Calculated properties

ordered WTe$_{1.5}$S$_{0.5}$, 2D sheet | PET-OMat-S (machine-learned potential) | alloy formation energy referenced to the corresponding WTe$_2$ and WS$_2$ sheets: 9.648 meV per atom
W4Te3S5, sheet | PET-OMAD-S (machine-learned potential) | alloy formation energy referenced to the corresponding WTe$_2$ and WS$_2$ sheets: -30.59 meV per atom